formula  symmetry  case  functional  remark  result
CoMgGeO4  Imma, No. 74  +0.5% biaxial strain in the (010) plane  DFT-LDA  -  total magnetic moment per atom 0.0 μB/atom
RbOH  Cmcm  -  DFT (PBE)  doubtful  b-axis lattice constant 12.46 Å; longest Rb–X distance (X = first-shell neighbor) 3.256 Å
SnZnCl6  R-3, No. 148  -  DFT (PBE)  -  min. optical phonon freq. at Γ (imag. as negative) 48.25 1/cm; average high-frequency dielectric constant 4.299; directionally averaged long-wavelength refractive index 2.073
VMo2WS8  Pmm2, No. 25  -  DFT-LDA  -  mean atomic volume 17 Å^3/atom
Ni3Si5As  P3m1, No. 156  -  r2SCAN meta-GGA  -  density of states within about 0.2 eV of the Fermi energy 0.237 states/eV per atom
PdMnSbBi  P3m1  +0.75% biaxial strain in the (0001) plane  DFT (PBEsol)  -  density of states within about 0.4 eV of the Fermi energy 0.631 states/eV per atom; highest spin magnetic moment among all atomic sites 3.405 μB; E(ε) − E(0) 0.651 meV/atom; ⟨σ∥⟩ (tension positive) 0.604 GPa
Li2MgSi2O6  R-3  at 12 GPa  HSE06@PBE  -  theoretical smallest valence-to-conduction band gap at the same k-point 8.767 eV
K3Cl2I  P-6m2, No. 187  -  MACE-MPA-0 (machine-learned potential)  -  elastic constant C44 7.36 GPa